Simulation summary

Calculations on iodine dioxide (IO2) [P2_1/c] with r²SCAN+rVV10 yield a 46 component of the elastic stiffness tensor in Voigt notation of -1.1 GPa.
With r2SCAN meta-GGA, we obtain for Ba2 Ga1 Nb1 O6 [Fm-3m] a 11 component of the elastic stiffness tensor in Voigt notation of 254 GPa, a 12 component of the elastic stiffness tensor in Voigt notation of 127 GPa and a 44 component of the elastic stiffness tensor in Voigt notation of 118 GPa.
Calculations on Hf2 Mg1 Na2 S6 [C2/m] with r2SCAN meta-GGA yield a 44 component of the elastic stiffness tensor in Voigt notation of 19.2 GPa, a 55 component of the elastic stiffness tensor in Voigt notation of 21.3 GPa, a 66 component of the elastic stiffness tensor in Voigt notation of 42.1 GPa, a 15 component of the elastic stiffness tensor in Voigt notation of -5.5 GPa, a 25 component of the elastic stiffness tensor in Voigt notation of 3.6 GPa and a 35 component of the elastic stiffness tensor in Voigt notation of 0.3 GPa.
Calculations on As1 Nb1 Zr1 [Pnma] with r2SCAN meta-GGA yield a 44 component of the elastic stiffness tensor in Voigt notation of 107 GPa, a 55 component of the elastic stiffness tensor in Voigt notation of 78.6 GPa and a 66 component of the elastic stiffness tensor in Voigt notation of 126 GPa.
With r2SCAN meta-GGA, we obtain for Ca2 Fe1 Si2 [C2/m] a 44 component of the elastic stiffness tensor in Voigt notation of 52.9 GPa, a 55 component of the elastic stiffness tensor in Voigt notation of 46.8 GPa, a 66 component of the elastic stiffness tensor in Voigt notation of 53.5 GPa, a 15 component of the elastic stiffness tensor in Voigt notation of -14.1 GPa, a 25 component of the elastic stiffness tensor in Voigt notation of 6.9 GPa and a 35 component of the elastic stiffness tensor in Voigt notation of -5.3 GPa.
With r2SCAN meta-GGA, we obtain for Co2 Si2 Sr1 [Fddd] a 44 component of the elastic stiffness tensor in Voigt notation of 62.7 GPa, a 55 component of the elastic stiffness tensor in Voigt notation of 66.9 GPa and a 66 component of the elastic stiffness tensor in Voigt notation of 17.7 GPa.
Calculations on Ge1 O9 Rb2 Si3 [P6_3/m] with r2SCAN meta-GGA yield a 11 component of the elastic stiffness tensor in Voigt notation of 169 GPa, a 12 component of the elastic stiffness tensor in Voigt notation of 32.4 GPa, a 13 component of the elastic stiffness tensor in Voigt notation of 57.3 GPa, a 33 component of the elastic stiffness tensor in Voigt notation of 237 GPa and a 44 component of the elastic stiffness tensor in Voigt notation of 50.2 GPa.
Calculations on Fe1 Sn4 [P4/mmm] with r2SCAN meta-GGA yield a 11 component of the elastic stiffness tensor in Voigt notation of 138 GPa, a 12 component of the elastic stiffness tensor in Voigt notation of 20.3 GPa, a 13 component of the elastic stiffness tensor in Voigt notation of 25.7 GPa, a 33 component of the elastic stiffness tensor in Voigt notation of 121 GPa, a 44 component of the elastic stiffness tensor in Voigt notation of 27.1 GPa and a 66 component of the elastic stiffness tensor in Voigt notation of 31.2 GPa.
With r²SCAN+U, we obtain for Cr1 La1 Mn1 O8 Sr3 [Amm2] a 11 component of the elastic stiffness tensor in Voigt notation of 268 GPa, a 12 component of the elastic stiffness tensor in Voigt notation of 88.5 GPa, a 13 component of the elastic stiffness tensor in Voigt notation of 87.1 GPa, a 22 component of the elastic stiffness tensor in Voigt notation of 263 GPa, a 23 component of the elastic stiffness tensor in Voigt notation of 84.4 GPa and a 33 component of the elastic stiffness tensor in Voigt notation of 273 GPa.
With r2SCAN meta-GGA, we obtain for Rh3Zn2In2 [C2/m] a 11 component of the elastic stiffness tensor in Voigt notation of 224 GPa, a 12 component of the elastic stiffness tensor in Voigt notation of 111 GPa, a 13 component of the elastic stiffness tensor in Voigt notation of 74.8 GPa, a 22 component of the elastic stiffness tensor in Voigt notation of 256 GPa, a 23 component of the elastic stiffness tensor in Voigt notation of 98.1 GPa and a 33 component of the elastic stiffness tensor in Voigt notation of 183 GPa.
Calculations on Cu2SiTe3 [Imm2] with r²SCAN+rVV10 yield a 11 component of the elastic stiffness tensor in Voigt notation of 97.1 GPa, a 12 component of the elastic stiffness tensor in Voigt notation of 31.4 GPa, a 13 component of the elastic stiffness tensor in Voigt notation of 54.8 GPa, a 22 component of the elastic stiffness tensor in Voigt notation of 111 GPa, a 23 component of the elastic stiffness tensor in Voigt notation of 45.4 GPa and a 33 component of the elastic stiffness tensor in Voigt notation of 83.0 GPa.
With r2SCAN meta-GGA, we obtain for Cu4 Zn1 [I4/m] a 16 component of the elastic stiffness tensor in Voigt notation of -32.9 GPa.
Calculations on C5 Ni1 Rh2 Sr4 [C2/m] with r2SCAN meta-GGA yield a 46 component of the elastic stiffness tensor in Voigt notation of -0.4 GPa.
With r2SCAN meta-GGA, we obtain for Ni2 Sc2 Zr3 [C2/m] a 44 component of the elastic stiffness tensor in Voigt notation of 38.8 GPa, a 55 component of the elastic stiffness tensor in Voigt notation of 31.0 GPa, a 66 component of the elastic stiffness tensor in Voigt notation of 44.4 GPa, a 15 component of the elastic stiffness tensor in Voigt notation of -0.2 GPa, a 25 component of the elastic stiffness tensor in Voigt notation of -3.0 GPa and a 35 component of the elastic stiffness tensor in Voigt notation of -2.7 GPa.
With r2SCAN meta-GGA, we obtain for Fe1 Y5 [C2/m] a 44 component of the elastic stiffness tensor in Voigt notation of 30.7 GPa, a 55 component of the elastic stiffness tensor in Voigt notation of 24.9 GPa, a 66 component of the elastic stiffness tensor in Voigt notation of 24.9 GPa, a 15 component of the elastic stiffness tensor in Voigt notation of -3.0 GPa, a 25 component of the elastic stiffness tensor in Voigt notation of -4.7 GPa and a 35 component of the elastic stiffness tensor in Voigt notation of 9.4 GPa.
With r2SCAN meta-GGA, we obtain for calcium oxalate (CaC2O4) [C2/m] a 46 component of the elastic stiffness tensor in Voigt notation of -0.8 GPa.